DFT results

Within r²SCAN, rhombohedral NbTi$_{2}$N in R-3m, no. 166 is found to have a number of electrons in occupied 3d states per Ti atom of 2.7, a Ti 3d-band center vs. E$_{F}$ (occupied states) of -2.15 eV, a number of electrons in occupied 4d states per Nb atom of 4.3, a Nb 4d-band center vs. E$_{F}$ (occupied states) of -1.54 eV, a number of electrons in occupied 2p states per N atom of 4.1 and a N 2p-band center vs. E$_{F}$ (occupied states) of -5.35 eV.
Within r²SCAN, cubic CaLi$_{6}$Cl$_{8}$ in Fm-3m, no. 225 is found to have a number of electrons in occupied 3p states per Cl atom of 5.7 and a VBM-referenced center of mass of the occupied Cl 3p partial DOS of -1.17 eV.
Within r2SCAN+U, triclinic MnPO$_{5}$H in P-1, no. 2 is found to have a number of electrons in occupied 2p states per O atom of 5.0 and a VBM-referenced center of mass of the occupied O 2p partial DOS of -3.15 eV.
Within r²SCAN, orthorhombic Pb$_{6}$Rh$_{3}$Ba in Cmcm, no. 63 is found to have a number of electrons in occupied 6p states per Pb atom of 2.5 and a Pb 6p-band center vs. E$_{F}$ (occupied states) of -2.78 eV.
orthorhombic MoK$_{2}$OS$_{3}$ in Pnma, no. 62 was studied in r2SCAN+rVV10, where its number of electrons in occupied 3p states per S atom equals 4.7 and its VBM-referenced center of mass of the occupied S 3p partial DOS equals -1.66 eV.
Within r²SCAN, tetragonal SnInMg$_{2}$La in I4mm, no. 107 is found to have a number of electrons in occupied 5p states per In atom of 3.0, an In 5p-band center vs. E$_{F}$ (occupied states) of -2.20 eV, a number of electrons in occupied 5s states per Sn atom of 1.5, a Sn 5s-band center vs. E$_{F}$ (occupied states) of -7.88 eV, a number of electrons in occupied 5p states per Sn atom of 3.6 and a Sn 5p-band center vs. E$_{F}$ (occupied states) of -2.56 eV.
tetragonal CuCeNTe in P4/nmm, no. 129 was studied in r²SCAN, where its number of electrons in occupied 5d states per Ce atom equals 1.7, its VBM-referenced center of mass of the occupied Ce 5d partial DOS equals -3.43 eV, its number of electrons in occupied 4f states per Ce atom equals 1.0, its VBM-referenced center of mass of the occupied Ce 4f partial DOS equals -1.93 eV, its number of electrons in occupied 3d states per Cu atom equals 9.8 and its VBM-referenced center of mass of the occupied Cu 3d partial DOS equals -2.75 eV.
Within r2SCAN+rVV10, orthorhombic ZnErRbTe$_{3}$ in Cmcm, no. 63 is found to have a number of electrons in occupied 4p states per Rb atom of 6.0, a VBM-referenced center of mass of the occupied Rb 4p partial DOS of -11.26 eV, a number of electrons in occupied 5d states per Er atom of 1.9, a number of electrons in occupied 3d states per Zn atom of 10, a VBM-referenced center of mass of the occupied Zn 3d partial DOS of -7.02 eV and a number of electrons in occupied 5s states per Te atom of 1.8.
LiInP2O7 in P21 was studied in r²SCAN, where its number of electrons in occupied 2p states per O atom equals 5.0 and its VBM-referenced center of mass of the occupied O 2p partial DOS equals -2.59 eV.
rhombohedral PbNa$_{2}$Cl$_{6}$ in R-3, no. 148 was studied in r2SCAN+rVV10, where its number of electrons in occupied 6s states per Pb atom equals 1.3, its VBM-referenced center of mass of the occupied Pb 6s partial DOS equals -7.43 eV, its number of electrons in occupied 6p states per Pb atom equals 1.7, its number of electrons in occupied 3p states per Cl atom equals 5.5 and its VBM-referenced center of mass of the occupied Cl 3p partial DOS equals -1.03 eV.
Within r2SCAN+rVV10, LaYb3S6 in P21/m is found to have a number of electrons in occupied 5d states per La atom of 1.8, a number of electrons in occupied 4f states per La atom of 0.2, a La 4f-band center vs. E$_{F}$ (occupied states) of -1.56 eV, a number of electrons in occupied 5d states per Yb atom of 1.9, a number of electrons in occupied 4f states per Yb atom of 13.3 and an Yb 4f-band center vs. E$_{F}$ (occupied states) of -1.65 eV.
LaSc2In2 in P4/mbm was studied in r²SCAN, where its number of electrons in occupied 5d states per La atom equals 2.3, its La 5d-band center vs. E$_{F}$ (occupied states) equals -1.40 eV, its number of electrons in occupied 4f states per La atom equals 0.1, its La 4f-band center vs. E$_{F}$ (occupied states) equals -0.98 eV, its number of electrons in occupied 3d states per Sc atom equals 1.8 and its Sc 3d-band center vs. E$_{F}$ (occupied states) equals -1.37 eV.
orthorhombic Ga$_{5}$PtPdBa in Imm2, no. 44 was studied in r²SCAN, where its number of electrons in occupied 5p states per Ba atom equals 5.9, its Ba 5p-band center vs. E$_{F}$ (occupied states) equals -13.43 eV, its number of electrons in occupied 4d states per Pd atom equals 9.2, its Pd 4d-band center vs. E$_{F}$ (occupied states) equals -3.87 eV, its number of electrons in occupied 5d states per Pt atom equals 9.0 and its Pt 5d-band center vs. E$_{F}$ (occupied states) equals -3.97 eV.
monoclinic AmCo$_{4}$O$_{8}$ in C2/m, no. 12 was studied in r2SCAN+U, where its number of electrons in occupied 2p states per O atom equals 4.9 and its O 2p-band center vs. E$_{F}$ (occupied states) equals -3.80 eV.
tetragonal AuCs$_{4}$SF in I4mm, no. 107 was studied in r2SCAN+rVV10, where its number of electrons in occupied 5p states per Cs atom equals 5.9, its VBM-referenced center of mass of the occupied Cs 5p partial DOS equals -8.53 eV, its number of electrons in occupied 5d states per Au atom equals 10, its VBM-referenced center of mass of the occupied Au 5d partial DOS equals -2.53 eV, its number of electrons in occupied 3p states per S atom equals 5.4 and its VBM-referenced center of mass of the occupied S 3p partial DOS equals -0.18 eV.
Within r2SCAN+rVV10, cubic YCa$_{6}$Se$_{8}$ in Fm-3m, no. 225 is found to have a number of electrons in occupied 4d states per Y atom of 1.9, a number of electrons in occupied 4p states per Se atom of 5.2 and a Se 4p-band center vs. E$_{F}$ (occupied states) of -1.33 eV.
tetragonal Fe$_{3}$VTi$_{2}$ in P4/mmm, no. 123 was studied in r²SCAN, where its number of electrons in occupied 3d states per Ti atom equals 2.9, its Ti 3d-band center vs. E$_{F}$ (occupied states) equals -2.04 eV, its number of electrons in occupied 3d states per V atom equals 3.9, its V 3d-band center vs. E$_{F}$ (occupied states) equals -2.36 eV, its number of electrons in occupied 3d states per Fe atom equals 6.8 and its Fe 3d-band center vs. E$_{F}$ (occupied states) equals -2.46 eV.
monoclinic Zr$_{3}$BS$_{2}$ in C2/m, no. 12 was studied in r²SCAN, where its number of electrons in occupied 4d states per Zr atom equals 3.0, its Zr 4d-band center vs. E$_{F}$ (occupied states) equals -3.31 eV, its number of electrons in occupied 2p states per B atom equals 2.6, its B 2p-band center vs. E$_{F}$ (occupied states) equals -2.46 eV, its number of electrons in occupied 3p states per S atom equals 4.6 and its S 3p-band center vs. E$_{F}$ (occupied states) equals -5.52 eV.
Pr3Ru2Ge2 in Pbcm was studied in r²SCAN, where its number of electrons in occupied 5d states per Pr atom equals 2.1, its Pr 5d-band center vs. E$_{F}$ (occupied states) equals -2.09 eV, its number of electrons in occupied 4d states per Ru atom equals 7.5, its Ru 4d-band center vs. E$_{F}$ (occupied states) equals -1.88 eV, its number of electrons in occupied 4s states per Ge atom equals 1.3 and its Ge 4s-band center vs. E$_{F}$ (occupied states) equals -8.63 eV.
Ba3AcSb3 in Cc was studied in r2SCAN+rVV10, where its number of electrons in occupied 5p states per Ba atom equals 6.0, its VBM-referenced center of mass of the occupied Ba 5p partial DOS equals -13.52 eV, its number of electrons in occupied 6d states per Ac atom equals 2.0, its number of electrons in occupied 5f states per Ac atom equals 0.4, its VBM-referenced center of mass of the occupied Ac 5f partial DOS equals -1.93 eV and its number of electrons in occupied 5s states per Sb atom equals 1.7.
Within r²SCAN, monoclinic WTi in P2$_{1}$/m, no. 11 is found to have a number of electrons in occupied 3d states per Ti atom of 2.9, a Ti 3d-band center vs. E$_{F}$ (occupied states) of -1.38 eV, a number of electrons in occupied 5d states per W atom of 5.1 and a W 5d-band center vs. E$_{F}$ (occupied states) of -2.16 eV.
cubic Ru$_{7}$Zr$_{4}$P$_{6}$ in Im-3m, no. 229 was studied in r²SCAN, where its number of electrons in occupied 4d states per Zr atom equals 3.0, its Zr 4d-band center vs. E$_{F}$ (occupied states) equals -3.42 eV, its number of electrons in occupied 4d states per Ru atom equals 7.3, its Ru 4d-band center vs. E$_{F}$ (occupied states) equals -2.97 eV, its number of electrons in occupied 3p states per P atom equals 3.5 and its P 3p-band center vs. E$_{F}$ (occupied states) equals -4.97 eV.
cubic MnCrVNb in F-43m, no. 216 was studied in r²SCAN, where its number of electrons in occupied 4d states per Nb atom equals 4.4, its Nb 4d-band center vs. E$_{F}$ (occupied states) equals -2.41 eV, its number of electrons in occupied 3d states per V atom equals 3.8, its V 3d-band center vs. E$_{F}$ (occupied states) equals -1.78 eV, its number of electrons in occupied 3d states per Cr atom equals 5.2 and its Cr 3d-band center vs. E$_{F}$ (occupied states) equals -1.71 eV.
tetragonal Al$_{3}$ZnLa$_{4}$ in P4/mmm, no. 123 was studied in r²SCAN, where its number of electrons in occupied 3p states per Al atom equals 1.9 and its Al 3p-band center vs. E$_{F}$ (occupied states) equals -1.39 eV.
Within r²SCAN, monoclinic In$_{8}$Au$_{3}$Sr$_{3}$ in C2/m, no. 12 is found to have a number of electrons in occupied 5d states per Au atom of 9.6, an Au 5d-band center vs. E$_{F}$ (occupied states) of -4.81 eV, a number of electrons in occupied 5s states per In atom of 1.3, an In 5s-band center vs. E$_{F}$ (occupied states) of -5.54 eV, a number of electrons in occupied 5p states per In atom of 2.3 and an In 5p-band center vs. E$_{F}$ (occupied states) of -2.85 eV.
Within r²SCAN, tetragonal SnRh$_{5}$Ca$_{2}$Si$_{2}$ in P4/mbm, no. 127 is found to have a number of electrons in occupied 4d states per Rh atom of 8.6, a Rh 4d-band center vs. E$_{F}$ (occupied states) of -2.68 eV, a number of electrons in occupied 5s states per Sn atom of 1.4, a Sn 5s-band center vs. E$_{F}$ (occupied states) of -8.10 eV, a number of electrons in occupied 5p states per Sn atom of 2.8 and a Sn 5p-band center vs. E$_{F}$ (occupied states) of -3.40 eV.
NASICON-type AgZr$_{2}$P$_{3}$O$_{12}$ was studied in r²SCAN, where its number of electrons in occupied 4d states per Ag atom equals 10, its VBM-referenced center of mass of the occupied Ag 4d partial DOS equals -0.88 eV, its number of electrons in occupied 4d states per Zr atom equals 1.7, its VBM-referenced center of mass of the occupied Zr 4d partial DOS equals -4.55 eV, its number of electrons in occupied 3p states per P atom equals 1.0 and its VBM-referenced center of mass of the occupied P 3p partial DOS equals -5.64 eV.
orthorhombic Sc$_{5}$Ge$_{2}$Bi$_{2}$ in Cmce, no. 64 was studied in r²SCAN, where its number of electrons in occupied 6s states per Bi atom equals 1.7, its Bi 6s-band center vs. E$_{F}$ (occupied states) equals -11.43 eV, its number of electrons in occupied 6p states per Bi atom equals 4.0 and its Bi 6p-band center vs. E$_{F}$ (occupied states) equals -2.92 eV.
orthorhombic SnIr$_{6}$Mg$_{5}$ in Cmmm, no. 65 was studied in r²SCAN, where its number of electrons in occupied 5d states per Ir atom equals 8.5, its Ir 5d-band center vs. E$_{F}$ (occupied states) equals -2.11 eV, its number of electrons in occupied 5s states per Sn atom equals 1.3, its Sn 5s-band center vs. E$_{F}$ (occupied states) equals -8.60 eV, its number of electrons in occupied 5p states per Sn atom equals 2.9 and its Sn 5p-band center vs. E$_{F}$ (occupied states) equals -4.36 eV.
triclinic CoGe$_{13}$Si$_{17}$P in P1, no. 1 was studied in r²SCAN, where its number of electrons in occupied 3p states per Si atom equals 2.7, its VBM-referenced center of mass of the occupied Si 3p partial DOS equals -3.85 eV, its number of electrons in occupied 3p states per P atom equals 3.6 and its VBM-referenced center of mass of the occupied P 3p partial DOS equals -4.22 eV.
Within r2SCAN+rVV10, triclinic (C$_{6}$H$_{18}$N$_{2}$)Cl$_{2}$ in P-1, no. 2 is found to have a number of electrons in occupied 3p states per Cl atom of 5.7 and a VBM-referenced center of mass of the occupied Cl 3p partial DOS of -0.33 eV.
hexagonal Pd$_{2}$Ca$_{6}$Si in P-62m, no. 189 was studied in r²SCAN, where its number of electrons in occupied 4d states per Pd atom equals 9.7, its Pd 4d-band center vs. E$_{F}$ (occupied states) equals -2.75 eV, its number of electrons in occupied 3p states per Si atom equals 4.4 and its Si 3p-band center vs. E$_{F}$ (occupied states) equals -1.87 eV.